DFT results

- otherwise H-covered Si(001)-2×1, reaction SiH2Cl2(g) → SiH2Cl* + Cl* (dissociative adsorption; SiH2Cl goes to the C atom and Cl to the Si atom) at the two atoms of one dimer (bare Si and bare C), 2.36 nm² cell: r2SCAN+rVV10 Si-C bond length of the newly formed bond in the product 1.89 angstrom, Cl-Si bond length of the newly formed bond in the product 2.08 angstrom